First-principles data

H at the coincidence interface of Ru(0001) with N-terminated TiN(111), most stable site, one solute atom per 1.01 nm², matched at 16:13 surface cells, rotated by 13.9°, TiN strained by 0.3% and 0.3% by r2SCAN meta-GGA (remark: an idealized interface, with no sites tried inside the TiN) → shortest H-Ru distance from the solute 1.86 Å, Bader charge of the H solute -0.20 e, Voronoi volume of the H solute 7.4 Å³